formula	symmetry	system	functional	remark	surface energy σ [J/m^2]
PaOs3B	P-6m2	(10-10) surface	r2SCAN+rVV10	-	2.49
Sn3As3P	I213	(111) surface	r2SCAN	may be polar	0.61
orthorhombic ZnCo (111) surface	C222_1	-	r2SCAN	-	1.72
monoclinic AuAg2Ge2Si3P6 (10-1) surface	Cm	-	r2SCAN	may be polar	1.01
Tl2Sn2S3	C2/c	(110) surface	r2SCAN+rVV10	-	0.29
orthorhombic Sr2Si5N8 (001) surface	Pmn2_1	-	r2SCAN	may be polar	2.21
inverse spinel Ga2NiO4 (121) surface	Imma	-	r2SCAN+U	may be polar	1.67
monoclinic Na2Ge3P3 (40-1) surface	C2/m	-	r2SCAN	-	0.37
tetragonal Li3PS4 (101) surface	I-42m	-	r2SCAN	perhaps lowered by a distortion	0.61
trigonal Tc3Mo2Nb (11-22) surface	P-3m1	-	r2SCAN+rVV10	-	3.34
chalcopyrite SnBeAs2 (101) surface	I-42d	-	r2SCAN	-	0.83
tetragonal Ga8CoZr2 (101) surface	P4/mmm	non-spin-polarized	r2SCAN	-	1.21
cubic Ag7Mg (331) surface	Fm-3m	-	r2SCAN	-	1.04
rhombohedral Mo2Cs3N5 (11-23) surface	R-3c	-	r2SCAN	-	0.76
orthorhombic ReCa3N3 (010) surface	Cmcm	-	r2SCAN	-	0.78
tetragonal Zr3Al4O12 (110) surface	P4/nbm	-	r2SCAN	-	1.50